Formula & Space group & Case & Method & Result \\
\hline
Zn2P2Se6 & R-3 & - & r2SCAN+rVV10 shifted to the HSE06 gap & RI (long-wavelength limit) 2.80; electronic part of the relative permittivity (ε_el) 7.83; refractive index at 589 nm 3.06; long-wavelength Δn 0.477; 589 nm birefringence 0.627; lowest photon energy with direct absorption coefficient α_dir ≥ 1 μm⁻¹ 2.73 eV \\
Rb3CaNi2F9 & P-3m1 & - & r2SCAN+U & atomic volume 14.7 A^3/atom \\
ScZnIn2 & Cmcm & - & r²SCAN & reflectance at 450 nm 55 %; reflectance at 550 nm 65 %; reflectance at 633 nm 66 %; reflectance at 650 nm 65 % \\
VMo4 & R-3m & - & r²SCAN & perceptual lightness L* 82; colour parameter a* -1; colour coordinate b* 1; chroma C* 1 \\
Sc2Te3 & Immm & - & r2SCAN+rVV10 shifted to the HSE06 gap & refractive index for 589 nm light polarised parallel to the a-axis 4.30; index of refraction for b-polarized light (589 nm) 4.43; refractive index along the c axis at 589 nm 4.11 \\
Mg6Ir5In & Cmmm & - & r²SCAN & imaginary dielectric function ε_2 (interband only) at 0.5 eV 76; imaginary dielectric function ε_2 (interband only) at 0.75 eV 58; imaginary dielectric function ε_2 (interband only) at 1 eV 52; imaginary dielectric function ε_2 (interband only) at 1.25 eV 34; imaginary dielectric function ε_2 (interband only) at 1.5 eV 24; imaginary dielectric function ε_2 (interband only) at 2 eV 19 \\
Ti2Nb5Mo4 & C2/m & - & r²SCAN & atomic volume 16.8 A^3/atom \\
Zr2Rh12Si7 & P-3 & - & r²SCAN & real part of the dielectric function at 633 nm -0.07; dielectric loss factor ε″ at 633 nm wavelength 25 \\
Rb2Mg(SeO3)2 & R-3m & - & r2SCAN shifted to the HSE06 gap & RI (long-wavelength limit) 1.75; electronic part of the relative permittivity (ε_el) 3.07; refractive index at 589 nm 1.78; long-wavelength Δn 0.141; 589 nm birefringence 0.152; reciprocal dispersive power 44 \\
Ca2IrPtAl4 & Amm2 & - & r²SCAN & reflectance at 450 nm 43 %; reflectance at 550 nm 48 %; reflectance at 633 nm 63 %; reflectance at 650 nm 64 % \\
CsTlNiF6 & Imma & - & r2SCAN+U & electron effective mass m_e* along the b direction 0.74 m_0; electron effective mass along the a axis 0.90 m_0; c-axis electron effective mass 1.0 m_0 \\
Rb3Pa2O5F2 & I4/mmm & - & r²SCAN & size of the spin moment per protactinium atom with spin-orbit interaction included 0.34 μ_B; spin contribution to the total magnetic moment with SOC 0.87 μB per formula unit \\
Nb5Cu4Ge4 & I4/m & - & r²SCAN & Ge quadrupolar coupling constant C_Q (absolute value) 10.6 MHz; Ge NQR frequency ν_NQR (highest line) 1.74 MHz \\
NaPb2IrO6 & R3 & - & r²SCAN & calculated band gap including spin-orbit coupling 0.00 eV \\
Na4Ge2Te5 & P-1 & - & r2SCAN+rVV10 & mean Bader basin volume V_Bader of Na 10.5 Å3; mean Bader basin volume V_Bader of Ge 20.2 Å3; mean Bader basin volume V_Bader of Te 50.6 Å3 \\
Li2SrHfF8 & I-4 & - & r²SCAN & E_above_hull 5 meV per atom; cohesive energy of the solid 5.38 eV per atom; ρ_calc 4.94 g/cm^3; formation energy with SOC -3.846 eV per atom \\
Cs2Cu2CrS4 & P4_2/mcm & - & r2SCAN with spin–orbit coupling & m_orb(Cu) for M ∥ c 0.005 μ_B; m_orb(Cr) for M ∥ c -0.034 μ_B; orbital magnetic moment of copper with spins along the a axis 0.003 μ_B; orbital magnetic moment of chromium with spins along the a axis -0.024 μ_B \\
Sr4CrNb3O12 & Im-3m & - & r2SCAN+U & imaginary dielectric function ε_2 (interband only) at 0.5 eV 0.78; imaginary dielectric function ε_2 (interband only) at 0.75 eV 13; imaginary dielectric function ε_2 (interband only) at 1 eV 6.7; imaginary dielectric function ε_2 (interband only) at 1.25 eV 2.3; imaginary dielectric function ε_2 (interband only) at 1.5 eV 1.0; imaginary dielectric function ε_2 (interband only) at 2 eV 0.19 \\
Sr6CaSn3N2 & Cmmm & - & r²SCAN & optical absorption per unit volume of a small spherical particle in water between 400 and 700 nm 13 μm²/μm³; optical absorption per unit volume of a small spherical particle in water between 700 and 1350 nm 4.2 μm²/μm³ \\
Rh3Ir4 & I4/mmm & - & r²SCAN & imaginary dielectric function ε_2 (interband only) at 0.5 eV 195; imaginary dielectric function ε_2 (interband only) at 0.75 eV 79; imaginary dielectric function ε_2 (interband only) at 1 eV 54; imaginary dielectric function ε_2 (interband only) at 1.25 eV 46; imaginary dielectric function ε_2 (interband only) at 1.5 eV 43; imaginary dielectric function ε_2 (interband only) at 2 eV 37 \\
C2H5FeN2O2S & P21/c & - & r2SCAN+rVV10 & shortest C–H distance 1.09 Å; shortest O–N distance 1.17 Å; shortest Fe–N distance 1.64 Å; shortest C–S distance 1.84 Å \\
HfVSi & Pnma & - & r²SCAN & n(Hf 5d) per atom summed over filled states 3.2; occupied Hf 5d band center relative to the Fermi level -2.07 eV; n(V 3d) per atom summed over filled states 4.0; occupied V 3d band center relative to the Fermi level -1.29 eV; n(Si 3p) per atom summed over filled states 3.1; occupied Si 3p band center relative to the Fermi level -3.03 eV \\
benitoite-type BaSi4O9 & - & - & r2SCAN with spin–orbit coupling & energy separation of the spin-split valence bands 0.00 meV; SOC-induced conduction-band spin splitting 0.00 meV \\
YbIrF7 & P2_1 & - & r²SCAN & atomic volume 13.9 A^3/atom \\
MgZrCl6 & P-31c & - & HSE06 & calculated min. direct gap 4.88 eV; calculated band gap including spin-orbit coupling 4.84 eV \\
CaMn6As4 & P-6m2 & - & r²SCAN & average QTAIM charge of Ca 1.39 e; average QTAIM charge of Mn 0.69 e; average QTAIM charge of As -1.38 e \\
TiCoIrSn & F-43m & tin-119 Mössbauer spectra & r²SCAN & Sn Mössbauer shift δ (w.r.t. CaSnO3 or SnO2) 1.08 mm/s; nuclear quadrupole splitting of Sn 0.00 mm/s \\
Zr2RhZn2In6 & P4/mmm & - & r²SCAN & mean Bader basin volume V_Bader of Zr 16.9 Å3; mean Bader basin volume V_Bader of Rh 20.2 Å3; mean Bader basin volume V_Bader of Zn 18.1 Å3; mean Bader basin volume V_Bader of In 22.1 Å3 \\
YVMnSi2 & I-4m2 & - & r²SCAN & elastic tensor component C11 141 GPa; elastic tensor component C12 92.9 GPa; elastic tensor component C13 59.2 GPa; elastic tensor component C33 222 GPa; elastic tensor component C44 80.9 GPa; elastic tensor component C66 80.9 GPa \\
Mn2Zr3Se8 & C2/m & - & HSE06 & calculated min. direct gap 1.25 eV \\
NaTl3Mn2Br9 & P-3m1 & - & r2SCAN+U+rVV10 & electric field gradient V_zz at Na -0.13 ×10²¹ V/m²; η_Q(Na) 0.00; Na quadrupolar coupling constant C_Q (absolute value) 0.318 MHz; Na NQR frequency ν_NQR (highest line) 0.159 MHz; electric field gradient V_zz at Mn 0.34 ×10²¹ V/m²; η_Q(Mn) 0.00 \\
FeCoAlGe & P4mm & - & r²SCAN & ΔH_f -0.12 eV per atom \\